Relaxed structures from a DFT study of these cases:
- an O vacancy with added F near the interface of orthorhombic Hf0.5Zr0.5O2(100) on amorphous Al2O3
- an O vacancy near the interface of orthorhombic Hf0.5Zr0.5O2(100) on amorphous Al2O3

They can include metastable forms and reference structures, such as a clean host or a free molecule. Learned potentials proposed many of the starting structures, and made any amorphous part.

A periodic cell (Al54FHf25O181Zr25, charge -1), relaxed in r2SCAN:
286
Lattice="11.3069 0 0 0.0483 11.343 0 0 0 24.4208" pbc="T T T"
O 7.103 3.956 0.037
O 6.196 1.583 0.089
O 1.378 3.407 0.146
O 3.607 8.176 0.101
O 7.507 8.696 0.117
O 4.479 10.773 0.076
O 4.688 4.475 0.223
O 8.611 6.118 0.154
O 10.065 10.081 0.37
O 8.964 2.17 0.482
O 11.121 6.453 0.504
O 1.808 10.988 0.51
Zr 6.415 11.085 0.946
Zr 1.91 1.652 1.131
Zr 8.848 4.246 1.149
Zr 4.133 6.385 1.052
Zr 11.086 8.326 1.222
Hf 1.064 5.062 1.405
Hf 3.256 9.737 1.449
Hf 9.863 0.619 1.546
Hf 5.526 3.023 1.461
Hf 7.547 7.215 1.509
O 3.782 1.825 1.771
O 10.642 4.025 2.048
O 1.543 8.597 2.046
O 8.162 10.943 1.965
O 5.927 6.178 2.234
O 9.439 7.913 2.408
O 5.102 10.186 2.437
O 0.407 1.131 2.484
O 2.78 5.632 2.515
O 7.299 3.394 2.562
O 6.051 1.199 2.719
O 3.865 7.986 2.704
O 1.613 3.384 2.763
O 8.369 5.662 2.787
O 10.583 10.262 2.836
O 0.363 6.402 3.087
O 7.111 8.525 3.128
O 2.652 10.918 3.111
O 9.374 1.741 3.213
O 4.869 3.94 3.204
Zr 8.814 9.672 3.72
Zr 4.374 0.589 3.777
Zr 11.127 2.896 3.78
Zr 2.097 7.445 3.753
Zr 6.593 5.1 3.854
Hf 7.534 1.788 4.125
Hf 3.061 4.053 4.098
Hf 9.878 6.385 4.073
Hf 5.334 8.613 4.081
Hf 0.804 10.912 4.082
O 3.169 1.999 4.592
O 10.004 4.359 4.645
O 0.936 8.866 4.642
O 5.394 6.565 4.7
O 7.697 11.055 4.66
O 0.172 1.3 5.112
O 2.393 5.828 5.121
O 9.234 8.118 5.092
O 4.707 10.321 5.072
O 6.92 3.512 5.192
O 3.502 8.111 5.317
O 5.806 1.252 5.428
O 1.31 3.567 5.393
O 8.081 5.842 5.368
O 10.396 10.401 5.42
O 8.885 2.04 5.791
O 4.253 4.223 5.839
O 11.101 6.569 5.819
O 2.087 11.109 5.808
O 6.577 8.705 5.869
Zr 4.075 6.34 6.32
Zr 1.966 1.824 6.417
Zr 8.76 4.057 6.416
Zr 10.998 8.653 6.41
Zr 6.56 10.755 6.574
Hf 10.055 0.679 6.717
Hf 7.806 7.345 6.748
Hf 3.199 9.695 6.688
Hf 5.481 2.838 6.765
Hf 0.923 5.139 6.752
F 6.023 5.735 6.982
O 3.768 1.719 7.304
O 10.622 3.924 7.272
O 1.544 8.515 7.277
O 8.455 11.014 7.28
O 2.707 5.659 7.723
O 4.831 10.33 7.664
O 0.502 1.133 7.763
O 7.257 3.386 7.782
O 9.435 8.021 7.772
O 8.576 5.553 7.92
O 3.99 7.896 7.916
O 10.698 10.202 8.016
O 6.151 1.12 8.105
O 1.626 3.415 8.079
O 0.347 6.324 8.448
O 6.96 9.543 8.358
O 9.428 1.828 8.5
O 4.896 3.911 8.515
O 2.628 10.765 8.503
O 6.929 7.222 8.581
Zr 6.625 5.162 9.037
Zr 2.16 7.388 9.012
Zr 4.362 0.541 9.057
Zr 11.131 2.878 9.095
Zr 8.832 9.832 9.077
Hf 5.504 8.439 9.35
Hf 0.823 10.826 9.324
Hf 7.615 1.898 9.434
Hf 3.117 4.003 9.407
Hf 9.861 6.423 9.36
O 5.118 6.304 9.83
O 3.167 1.949 9.939
O 0.946 8.797 9.918
O 10.133 4.414 10.029
O 7.861 11.312 10.131
O 0.195 1.199 10.338
O 2.357 5.725 10.266
O 7.02 3.619 10.392
O 9.296 8.165 10.398
O 4.769 10.33 10.512
O 8.097 5.882 10.575
O 3.541 8.059 10.638
O 5.734 1.365 10.736
O 10.338 10.458 10.654
O 1.318 3.46 10.764
O 6.833 8.891 10.959
O 8.955 2.113 11.193
O 11.078 6.636 11.197
O 2.12 10.909 11.206
O 4.285 4.18 11.284
Zr 1.888 1.551 11.566
Zr 11.069 8.771 11.648
Zr 8.651 4.18 11.691
Zr 4.079 6.249 11.654
Zr 6.522 10.875 11.682
Hf 0.781 5.075 11.861
Hf 7.91 7.435 11.959
Hf 3.418 9.535 12.084
Hf 10.004 0.626 12.166
Hf 5.333 2.726 12.24
O 5.912 6.872 12.295
O 10.47 4.15 12.7
O 8.456 10.694 12.732
O 3.433 1.946 12.806
O 2.312 5.926 12.755
O 1.514 8.542 12.791
O 0.38 1.64 12.962
O 7.09 3.408 12.994
O 8.332 5.736 13.132
O 9.689 8.103 13.146
O 11.122 10.371 13.13
O 6.118 0.909 13.223
O 5.22 9.771 13.188
O 3.814 7.697 13.435
O 7.396 8.272 13.831
O 9.418 1.996 13.941
Al 5.631 7.827 13.863
O 2.887 10.449 13.886
Al 10.968 2.984 13.969
O 1.377 3.856 13.966
O 4.414 3.818 14.148
Al 2.099 7.177 14.051
Al 8.686 9.522 14.085
Al 2.905 2.9 14.213
Al 1.216 9.932 14.181
Al 7.907 2.747 14.384
O 0.307 6.386 14.502
Al 6.414 0.333 14.848
Al 7.675 5.764 14.762
O 5.926 6.105 14.773
Al 10.175 7.366 14.753
Al 4.224 9.954 14.993
Al 4.477 5.198 15.196
O 1.581 8.444 15.292
O 7.791 10.559 15.281
O 8.067 4.161 15.446
Al 0.963 4.969 15.413
O 2.762 5.841 15.376
O 10.029 9.061 15.427
O 6.982 1.824 15.512
O 5.277 8.529 15.485
O 2.416 2.088 15.594
O 10.795 3.885 15.613
O 0.785 10.987 15.638
O 8.916 6.616 15.757
O 5.077 11.321 15.81
Al 1.679 0.895 16.514
O 3.244 9.942 16.517
Al 11.028 9.972 16.587
Al 9.358 4.006 16.667
Al 2.216 8.648 16.946
O 4.455 4.898 16.95
Al 6.121 8.153 16.99
Al 8.227 10.306 16.969
Al 7.318 1.99 17.205
O 1.17 5.228 17.234
O 9.069 2.34 17.275
O 7.857 8.637 17.347
O 6.647 6.464 17.421
Al 2.926 5.671 17.461
O 9.83 10.915 17.454
Al 4.346 10.998 17.489
O 0.484 1.41 17.741
Al 8.554 6.892 17.679
O 7.311 0.296 17.766
O 3.089 7.391 17.776
O 0.724 9.177 17.818
O 2.788 0.612 17.875
O 6.437 3.216 17.937
Al 5.942 4.862 17.91
O 5.341 9.418 17.924
O 8.966 5.085 18.006
Al 10.126 1.225 18.173
O 10.331 7.151 18.261
Al 0.218 5.852 18.601
O 5.06 0.293 19.005
Al 1.642 1.089 19.177
O 3.106 5.35 19.292
Al 0.042 8.34 19.306
Al 6.892 0.097 19.476
O 1.211 6.999 19.497
Al 4.989 9.226 19.608
O 1.659 2.845 19.744
O 5.853 4.954 19.675
O 7.972 6.822 19.721
O 10.172 2.092 19.759
O 10.839 4.727 19.773
Al 3.053 7.244 19.758
O 3.211 9.209 19.835
O 4.981 7.486 19.868
Al 9.028 5.137 19.959
O 0.521 11.194 19.976
O 8.732 0.152 20.072
O 9.825 8.907 20.134
Al 3.038 3.886 20.235
O 4.434 2.839 20.312
O 8.113 3.694 20.316
Al 6.299 6.472 20.346
Al 4.439 1.084 20.441
O 6.785 1.63 20.362
Al 0.059 3.188 20.402
O 6.407 10.005 20.357
O 2.755 0.554 20.518
Al 6.261 3.381 20.453
Al 8.577 1.96 20.638
Al 2.048 10.247 20.745
Al 10.235 10.6 20.659
O 0.82 8.944 20.97
Al 8.9 7.703 21.143
O 9.309 5.994 21.565
O 3.032 7.172 21.797
O 2.499 4.297 21.927
O 4.997 0.299 21.96
O 7.735 8.708 22.044
O 0.193 2.752 22.11
O 6.41 6.257 22.08
Al 6.316 10.297 22.106
O 6.209 3.518 22.272
O 8.721 2.061 22.403
O 0.457 6.354 22.433
Al 0.266 8.114 22.407
O 2.777 10.098 22.412
O 10.295 10.573 22.409
Al 2.118 5.903 22.638
O 5.29 8.893 22.555
Al 3.585 8.554 22.798
Al 1.773 2.978 22.901
O 9.861 7.992 22.896
Al 3.633 0.144 23.099
Al 6.582 7.78 23.119
Al 10.049 5.999 23.294
O 2.72 1.604 23.369
Al 7.269 2.488 23.385
Al 10.167 2.466 23.42
Al 6.037 4.975 23.403
Al 8.839 9.59 23.405
O 7.432 10.876 23.376
O 10.023 4.222 23.767
O 0.809 8.94 23.826
Al 0.244 10.684 23.818
O 11.135 1.101 24.227
O 5.91 6.68 24.334
O 2.409 5.835 24.365

A periodic cell (Al54FHf25O181Zr25, charge -1), relaxed in r2SCAN:
286
Lattice="11.3069 0 0 0.0483 11.343 0 0 0 24.4208" pbc="T T T"
O 7.109 3.981 0.031
O 6.189 1.614 0.081
O 1.382 3.425 0.149
O 8.623 6.133 0.147
O 3.623 8.193 0.114
O 7.527 8.704 0.102
O 4.481 10.787 0.085
O 4.691 4.502 0.221
O 10.081 10.091 0.371
O 8.97 2.186 0.471
O 11.127 6.468 0.5
O 1.813 11.001 0.511
Zr 6.415 11.121 0.945
Zr 1.908 1.669 1.134
Zr 8.864 4.268 1.139
Zr 4.142 6.403 1.062
Zr 11.103 8.333 1.237
Hf 1.074 5.086 1.413
Hf 9.875 0.628 1.538
Hf 5.533 3.059 1.462
Hf 7.551 7.232 1.501
Hf 3.251 9.748 1.465
O 3.785 1.847 1.778
O 8.166 10.97 1.947
O 10.649 4.061 2.054
O 1.559 8.602 2.055
O 5.924 6.201 2.25
O 9.439 7.937 2.404
O 0.414 1.147 2.482
O 7.311 3.43 2.533
O 2.795 5.654 2.522
O 5.095 10.224 2.458
O 6.06 1.236 2.69
O 1.615 3.41 2.763
O 8.377 5.689 2.782
O 3.872 8.012 2.75
O 10.57 10.285 2.853
O 0.378 6.429 3.084
O 7.093 8.561 3.079
O 2.648 10.948 3.104
O 9.399 1.79 3.185
O 4.88 3.96 3.229
Zr 4.355 0.643 3.731
Zr 8.793 9.68 3.721
Zr 11.137 2.916 3.783
Zr 2.127 7.435 3.805
Zr 6.624 5.141 3.865
Hf 7.572 1.855 4.057
Hf 3.057 4.091 4.112
Hf 9.889 6.392 4.08
Hf 5.342 8.66 4.106
Hf 0.809 10.923 4.091
O 3.123 2 4.568
O 9.974 4.364 4.643
O 0.979 8.885 4.636
O 7.74 11.174 4.603
O 5.481 6.602 4.767
O 0.159 1.3 5.112
O 6.967 3.514 5.145
O 2.412 5.848 5.141
O 9.257 8.129 5.072
O 4.689 10.391 5.1
O 5.797 1.324 5.371
O 1.27 3.575 5.392
O 8.094 5.903 5.389
O 3.605 8.105 5.425
O 10.379 10.403 5.416
O 6.749 8.952 5.705
O 8.884 2.064 5.806
O 11.142 6.573 5.8
O 2.081 11.093 5.831
O 4.134 4.157 5.875
Zr 1.978 1.814 6.394
Zr 8.723 4.118 6.412
Zr 11.021 8.659 6.386
Zr 6.53 10.935 6.399
Zr 4.28 6.337 6.468
Hf 10.013 0.661 6.707
Hf 0.983 5.159 6.734
Hf 7.785 7.531 6.743
Hf 3.235 9.688 6.748
Hf 5.502 2.894 6.767
F 6.091 4.991 6.833
O 3.794 1.686 7.283
O 10.554 4.013 7.303
O 1.501 8.578 7.289
O 8.362 10.909 7.283
O 5.92 7.103 7.536
O 0.489 1.146 7.732
O 5.051 10.167 7.745
O 7.383 3.288 7.846
O 2.762 5.659 7.752
O 9.569 7.965 7.768
O 6.148 1.129 8.04
O 8.353 5.739 7.982
O 10.702 10.239 8.006
O 1.608 3.411 8.055
O 3.738 8.026 8.085
O 9.453 1.713 8.525
O 0.358 6.267 8.458
O 7.306 8.769 8.457
O 2.689 10.812 8.494
O 4.898 3.848 8.594
Zr 4.397 0.553 9.047
Zr 6.6 5.096 9.012
Zr 11.108 2.873 9.059
Zr 2.075 7.382 9.067
Zr 8.931 9.805 9.078
Hf 5.459 8.431 9.226
Hf 9.861 6.417 9.349
Hf 0.851 10.852 9.299
Hf 7.624 1.857 9.427
Hf 3.08 3.986 9.402
O 3.172 1.934 9.941
O 5.326 6.424 9.863
O 0.917 8.84 9.922
O 10.044 4.386 9.987
O 7.749 11.192 10.005
O 0.209 1.206 10.32
O 2.402 5.707 10.285
O 6.998 3.605 10.385
O 9.308 8.149 10.424
O 8.05 5.909 10.544
O 4.735 10.317 10.487
O 5.742 1.347 10.704
O 1.303 3.469 10.742
O 3.509 8.018 10.706
O 10.338 10.472 10.65
O 6.737 8.842 10.98
O 8.905 2.055 11.18
O 11.12 6.623 11.169
O 2.107 10.906 11.203
O 4.314 4.202 11.266
Zr 1.888 1.544 11.559
Zr 8.632 4.192 11.667
Zr 4.099 6.261 11.675
Zr 11.06 8.777 11.663
Zr 6.499 10.825 11.662
Hf 0.811 5.072 11.883
Hf 7.873 7.442 11.955
Hf 3.414 9.529 12.082
Hf 10.003 0.629 12.18
Hf 5.346 2.723 12.206
O 5.912 6.822 12.362
O 10.463 4.135 12.662
O 8.45 10.669 12.695
O 3.437 1.965 12.786
O 2.337 5.931 12.771
O 1.502 8.539 12.802
O 0.383 1.639 12.957
O 7.093 3.405 12.978
O 8.331 5.728 13.112
O 9.684 8.093 13.145
O 11.11 10.37 13.138
O 6.119 0.903 13.192
O 5.211 9.779 13.191
O 3.816 7.703 13.468
O 7.392 8.27 13.836
O 9.42 1.988 13.925
O 1.371 3.871 13.932
Al 5.631 7.813 13.896
O 2.879 10.451 13.885
Al 10.967 2.989 13.953
O 4.416 3.827 14.144
Al 2.103 7.181 14.065
Al 8.684 9.519 14.076
Al 2.907 2.914 14.195
Al 1.212 9.932 14.188
Al 7.91 2.746 14.369
O 0.31 6.382 14.494
Al 6.407 0.336 14.824
Al 7.684 5.76 14.752
O 5.937 6.101 14.815
Al 10.181 7.369 14.754
Al 4.221 9.958 14.99
Al 4.479 5.193 15.208
O 1.575 8.445 15.302
O 7.794 10.57 15.26
O 8.085 4.157 15.428
Al 0.967 4.968 15.412
O 2.758 5.833 15.384
O 10.032 9.065 15.421
O 6.981 1.825 15.493
O 5.282 8.541 15.497
O 2.381 2.115 15.572
O 10.801 3.88 15.599
O 0.782 10.994 15.636
O 8.919 6.617 15.749
O 5.074 11.33 15.797
Al 1.667 0.914 16.506
O 3.246 9.949 16.516
Al 11.026 9.978 16.587
Al 9.366 4.005 16.663
O 4.449 4.901 16.961
Al 6.122 8.162 17.002
Al 2.217 8.659 16.954
Al 8.223 10.316 16.954
Al 7.318 1.997 17.186
O 1.164 5.234 17.235
O 9.071 2.34 17.27
O 7.859 8.647 17.337
O 6.648 6.475 17.438
O 9.825 10.921 17.444
Al 2.921 5.677 17.467
Al 4.347 11.013 17.483
O 0.476 1.416 17.741
Al 8.556 6.899 17.677
O 7.305 0.304 17.751
O 3.091 7.398 17.776
O 0.726 9.193 17.82
O 2.788 0.635 17.858
O 6.445 3.231 17.913
Al 5.942 4.872 17.912
O 5.343 9.434 17.927
O 8.98 5.092 17.998
Al 10.118 1.224 18.185
O 10.332 7.167 18.255
Al 0.214 5.865 18.6
O 5.059 0.316 18.996
Al 1.643 1.101 19.169
O 3.104 5.363 19.298
Al 0.043 8.355 19.306
Al 6.889 0.115 19.464
O 1.21 7.014 19.494
Al 4.99 9.237 19.611
O 1.663 2.858 19.739
O 5.853 4.962 19.677
O 7.979 6.831 19.719
O 10.176 2.115 19.758
O 10.843 4.744 19.778
Al 3.053 7.256 19.761
O 3.212 9.22 19.833
O 4.984 7.498 19.868
O 8.744 0.173 20.044
Al 9.032 5.15 19.96
O 0.522 11.208 19.973
O 9.825 8.923 20.129
Al 3.04 3.898 20.238
O 4.436 2.851 20.315
O 8.111 3.71 20.311
Al 6.303 6.482 20.343
Al 4.439 1.096 20.439
O 6.789 1.643 20.357
Al 0.066 3.204 20.402
O 6.405 10.028 20.354
O 2.757 0.563 20.507
Al 6.262 3.393 20.462
Al 8.58 1.979 20.631
Al 2.05 10.26 20.745
Al 10.238 10.614 20.657
O 0.822 8.958 20.97
Al 8.906 7.718 21.145
O 9.311 6.007 21.565
O 3.035 7.19 21.804
O 2.504 4.311 21.93
O 4.997 0.313 21.961
O 7.736 8.727 22.034
O 0.201 2.762 22.108
O 6.41 6.275 22.079
Al 6.32 10.314 22.106
O 6.212 3.536 22.273
O 8.724 2.076 22.395
O 0.464 6.365 22.431
Al 0.275 8.124 22.407
O 2.781 10.113 22.413
O 10.296 10.591 22.408
Al 2.125 5.917 22.644
O 5.293 8.909 22.557
Al 3.589 8.57 22.808
Al 1.777 2.993 22.905
O 9.867 8.008 22.882
Al 3.637 0.158 23.106
Al 6.59 7.798 23.117
Al 10.056 6.013 23.291
O 2.725 1.618 23.372
Al 7.277 2.509 23.386
Al 10.172 2.477 23.414
Al 6.043 4.996 23.401
Al 8.846 9.604 23.406
O 7.433 10.894 23.377
O 10.032 4.235 23.758
O 0.819 8.949 23.826
Al 0.253 10.692 23.818
O 11.143 1.113 24.224
O 5.924 6.699 24.34
O 2.417 5.855 24.371

A periodic cell (Al54FHf25O181Zr25, charge -1), relaxed in r2SCAN:
286
Lattice="11.3069 0 0 0.0483 11.343 0 0 0 24.4208" pbc="T T T"
O 7.102 3.983 0.041
O 6.178 1.622 0.08
O 1.379 3.424 0.149
O 8.624 6.123 0.141
O 3.615 8.196 0.109
O 7.54 8.687 0.087
O 4.48 10.787 0.091
O 4.681 4.499 0.209
O 10.078 10.091 0.381
O 8.953 2.183 0.472
O 11.124 6.475 0.503
O 1.808 11.001 0.517
Zr 6.404 11.138 0.956
Zr 1.896 1.668 1.139
Zr 8.86 4.266 1.143
Zr 4.139 6.405 1.051
Zr 11.097 8.337 1.248
Hf 1.067 5.089 1.407
Hf 5.527 3.07 1.462
Hf 7.549 7.224 1.49
Hf 3.249 9.75 1.468
Hf 9.857 0.621 1.556
O 3.777 1.852 1.783
O 8.15 10.949 1.951
O 10.638 4.075 2.066
O 1.558 8.603 2.061
O 5.93 6.163 2.214
O 9.436 7.934 2.412
O 0.402 1.136 2.49
O 2.792 5.647 2.514
O 5.087 10.239 2.475
O 7.301 3.446 2.552
O 6.064 1.248 2.687
O 1.59 3.399 2.749
O 3.888 8.008 2.727
O 8.378 5.694 2.784
O 10.53 10.292 2.882
O 7.071 8.552 3.048
O 0.39 6.422 3.086
O 2.647 10.934 3.115
O 9.379 1.805 3.186
O 4.872 3.948 3.24
Zr 4.357 0.653 3.733
Zr 8.735 9.678 3.742
Zr 11.114 2.909 3.791
Zr 2.151 7.441 3.806
Zr 6.618 5.16 3.862
Hf 7.553 1.909 4.084
Hf 3.032 4.061 4.077
Hf 9.91 6.38 4.064
Hf 5.332 8.665 4.114
Hf 0.798 10.914 4.093
O 3.071 1.971 4.541
O 0.96 8.869 4.621
O 7.761 11.241 4.6
O 9.95 4.363 4.652
O 5.45 6.604 4.714
O 0.139 1.288 5.117
O 2.437 5.831 5.137
O 9.285 8.114 5.077
O 4.719 10.406 5.127
O 6.95 3.58 5.201
O 5.787 1.38 5.358
O 1.246 3.57 5.387
O 8.08 5.927 5.391
O 3.586 8.13 5.389
O 10.377 10.392 5.438
O 6.873 9.02 5.61
O 8.866 2.081 5.831
O 11.152 6.556 5.801
O 2.068 11.065 5.839
O 4.074 4.089 5.85
Zr 1.97 1.794 6.385
Zr 8.699 4.151 6.437
Zr 4.248 6.198 6.417
Zr 11.055 8.662 6.383
Zr 6.527 10.993 6.37
Hf 9.994 0.65 6.712
Hf 0.966 5.14 6.748
Hf 7.877 7.565 6.672
Hf 5.498 2.986 6.817
Hf 3.258 9.673 6.757
O 5.869 5.124 7.093
F 5.814 7.458 7.175
O 3.786 1.656 7.262
O 10.537 4.024 7.324
O 1.524 8.563 7.288
O 8.35 10.862 7.292
O 0.478 1.131 7.732
O 9.595 7.967 7.748
O 2.76 5.621 7.767
O 5.089 10.177 7.76
O 7.424 3.306 7.893
O 6.173 1.141 8.017
O 8.314 5.793 7.985
O 10.7 10.225 8.021
O 1.592 3.387 8.059
O 3.754 8.04 8.117
O 9.45 1.682 8.538
O 0.359 6.263 8.465
O 7.302 8.627 8.484
O 2.699 10.805 8.5
O 4.88 3.619 8.728
Zr 4.398 0.6 9.018
Zr 6.575 5.033 9.043
Zr 11.098 2.847 9.066
Zr 2.091 7.374 9.062
Zr 8.913 9.771 9.076
Hf 9.851 6.39 9.345
Hf 5.427 8.563 9.294
Hf 0.855 10.843 9.298
Hf 7.623 1.838 9.438
Hf 3.053 3.952 9.42
O 5.37 6.505 9.713
O 3.116 1.896 9.943
O 0.933 8.829 9.924
O 10.032 4.362 9.985
O 7.733 11.167 9.991
O 0.203 1.188 10.339
O 2.415 5.707 10.292
O 9.314 8.118 10.417
O 6.973 3.548 10.457
O 4.746 10.303 10.47
O 8.063 5.87 10.567
O 10.325 10.447 10.649
O 5.726 1.319 10.706
O 3.527 8.025 10.711
O 1.304 3.463 10.758
O 6.753 8.859 11.008
O 8.908 2.03 11.189
O 11.127 6.605 11.18
O 2.107 10.887 11.217
O 4.338 4.23 11.268
Zr 1.889 1.521 11.581
Zr 8.643 4.174 11.688
Zr 4.1 6.267 11.655
Zr 11.069 8.76 11.656
Zr 6.508 10.835 11.682
Hf 0.826 5.068 11.902
Hf 7.884 7.423 11.948
Hf 3.413 9.528 12.097
Hf 10.014 0.613 12.181
Hf 5.386 2.74 12.185
O 5.916 6.81 12.334
O 10.477 4.123 12.669
O 8.453 10.67 12.7
O 3.458 1.98 12.764
O 2.37 5.925 12.776
O 1.513 8.527 12.805
O 0.387 1.625 12.975
O 7.108 3.416 13.01
O 8.349 5.726 13.127
O 9.686 8.088 13.14
O 11.119 10.354 13.132
O 6.144 0.923 13.198
O 5.211 9.803 13.191
O 3.833 7.707 13.463
O 7.392 8.263 13.825
O 9.428 1.983 13.935
O 1.385 3.867 13.935
Al 5.641 7.793 13.894
O 2.878 10.447 13.894
Al 10.976 2.978 13.964
Al 2.12 7.175 14.068
Al 8.685 9.509 14.074
Al 2.926 2.906 14.19
O 4.433 3.818 14.15
Al 1.213 9.92 14.193
Al 7.922 2.738 14.389
O 0.321 6.373 14.483
Al 10.186 7.359 14.745
Al 6.415 0.338 14.828
Al 7.695 5.749 14.762
O 5.946 6.096 14.805
Al 4.229 9.956 14.992
Al 4.488 5.186 15.207
O 1.585 8.435 15.305
O 7.796 10.56 15.261
O 8.096 4.151 15.447
Al 0.977 4.964 15.413
O 2.769 5.833 15.384
O 10.04 9.055 15.414
O 6.99 1.819 15.509
O 5.291 8.536 15.492
O 2.386 2.091 15.553
O 10.814 3.874 15.606
O 0.783 10.983 15.638
O 8.929 6.614 15.752
O 5.079 11.329 15.797
Al 1.669 0.905 16.504
O 3.253 9.946 16.519
Al 11.027 9.968 16.588
Al 9.381 3.995 16.676
O 4.458 4.898 16.962
Al 6.128 8.159 17.001
Al 2.224 8.657 16.957
Al 8.225 10.312 16.956
Al 7.327 1.993 17.2
O 1.173 5.235 17.235
O 9.079 2.332 17.285
O 7.864 8.641 17.337
O 6.656 6.469 17.433
O 9.827 10.911 17.444
Al 2.931 5.677 17.469
Al 4.352 11.014 17.483
O 0.478 1.407 17.741
Al 8.565 6.896 17.678
O 7.308 0.298 17.753
O 3.101 7.397 17.777
O 0.732 9.19 17.822
O 2.793 0.636 17.856
O 6.45 3.226 17.924
Al 5.949 4.868 17.914
O 5.351 9.433 17.927
O 8.993 5.09 18.003
Al 10.122 1.209 18.202
O 10.341 7.167 18.257
Al 0.223 5.865 18.602
O 5.063 0.317 18.997
Al 1.647 1.101 19.168
O 3.112 5.361 19.299
Al 0.049 8.355 19.309
Al 6.894 0.115 19.466
O 1.219 7.014 19.495
Al 4.996 9.238 19.611
O 1.67 2.857 19.738
O 5.859 4.961 19.678
O 7.987 6.83 19.716
O 10.187 2.118 19.765
O 10.854 4.746 19.783
Al 3.061 7.255 19.763
O 3.218 9.22 19.835
O 4.993 7.498 19.866
O 8.759 0.178 20.032
Al 9.041 5.15 19.962
O 0.525 11.206 19.973
O 9.831 8.923 20.13
Al 3.047 3.897 20.239
O 4.443 2.849 20.319
O 8.119 3.71 20.311
Al 6.312 6.482 20.34
Al 4.442 1.095 20.442
O 6.799 1.642 20.359
Al 0.075 3.205 20.408
O 6.409 10.032 20.356
O 2.76 0.563 20.506
Al 6.27 3.392 20.463
Al 8.59 1.982 20.633
Al 2.055 10.26 20.747
Al 10.244 10.611 20.662
O 0.825 8.958 20.974
Al 8.911 7.719 21.146
O 9.315 6.006 21.566
O 3.04 7.189 21.801
O 2.506 4.31 21.929
O 4.998 0.315 21.964
O 7.739 8.732 22.026
O 0.206 2.76 22.114
O 6.422 6.274 22.074
Al 6.322 10.316 22.11
O 6.224 3.535 22.275
O 8.729 2.075 22.397
O 0.465 6.367 22.433
Al 0.275 8.127 22.413
O 2.784 10.114 22.415
O 10.295 10.594 22.413
Al 2.126 5.918 22.639
O 5.295 8.911 22.554
Al 3.593 8.571 22.805
Al 1.782 2.994 22.908
O 9.866 8.009 22.88
Al 3.639 0.158 23.11
Al 6.594 7.798 23.108
Al 10.057 6.011 23.291
O 2.723 1.616 23.377
Al 7.286 2.509 23.397
Al 10.174 2.474 23.419
Al 6.042 4.996 23.398
Al 8.844 9.602 23.41
O 7.431 10.893 23.387
O 10.037 4.231 23.766
O 0.814 8.952 23.833
Al 0.248 10.694 23.828
O 11.135 1.114 24.239
O 5.913 6.702 24.325
O 2.412 5.856 24.366
